Computed values

We ran PBEsol on GaLiSiO₄ in C2/m (remark: without LO-TO splitting) and found that its highest zone-center phonon frequency is 969 cm⁻¹.

When Bi₄Te₂Se in R3̄m is calculated with PET-OMAD-S+D3(BJ) (machine-learned potential) (remark: without LO-TO splitting), the highest zone-center phonon frequency is 138 cm⁻¹.

When a sheet of WSSe (+1.6% biaxial strain in its plane) is calculated with CHGNet 0.3.0 (machine-learned potential) (remark: without LO-TO splitting), the highest zone-center phonon frequency is 361 cm⁻¹.

When Ag2ClBr in P3m1 is calculated with SevenNet-l3i5 (machine-learned potential) (remark: without LO-TO splitting), the highest zone-center phonon frequency is 166 cm⁻¹.

We ran SevenNet-0+D3(BJ) (machine-learned potential) on SrTaSbO6 in F-43m (remark: without LO-TO splitting) and found that its highest zone-center phonon frequency is 911 cm⁻¹.

When NaSbTe₂ in R3̄m (+2.4% [0001] uniaxial strain) is calculated with PBE+D3(BJ) (remark: doubtful; without LO-TO splitting), the highest zone-center phonon frequency is 247 cm⁻¹.

When ordered Al₀.₂Ga₀.₈ in P4/nbm is calculated with AM05 (remark: without LO-TO splitting), the highest zone-center phonon frequency is 285 cm⁻¹.

When FeTeS in Pmn2₁ ([001]–[100] shear strain: +2.25%) is calculated with PBEsol (remark: without LO-TO splitting), the highest zone-center phonon frequency is 363 cm⁻¹.

We ran PBE on GeHfO4 in Cmmm (remark: without LO-TO splitting) and found that its highest zone-center phonon frequency is 774 cm⁻¹.

We ran SevenNet-0 (machine-learned potential) on intermetallic CoRh in P6̄m2 (remark: without LO-TO splitting) and found that its highest zone-center phonon frequency is 260 cm⁻¹.

When CsHClF in Ima2 (-0.5% biaxial strain in the (010) plane) is calculated with PBEsol (remark: without LO-TO splitting), the highest zone-center phonon frequency is 2357 cm⁻¹.

When beta-Sn₃N₄ in P6₃/m is calculated with PBEsol (remark: without LO-TO splitting), the highest zone-center phonon frequency is 761 cm⁻¹.

We ran MACE-MPA-0 (machine-learned potential) on WVC₂ (tungsten vanadium carbide) in Pmm2 (remark: without LO-TO splitting) and found that its highest zone-center phonon frequency is 606 cm⁻¹.

We ran PBEsol on PbSb in P4/mmm (remark: without LO-TO splitting) and found that its highest zone-center phonon frequency is 92 cm⁻¹.

When CoB in Cmcm (+2.4% uniaxial strain along [100], other dimensions held) is calculated with PET-OMat-S (machine-learned potential) (remark: without LO-TO splitting), the highest zone-center phonon frequency is 675 cm⁻¹.

We ran PBEsol on Mg₂ScSe₃F in P6̄m2 (remark: without LO-TO splitting) and found that its highest zone-center phonon frequency is 346 cm⁻¹.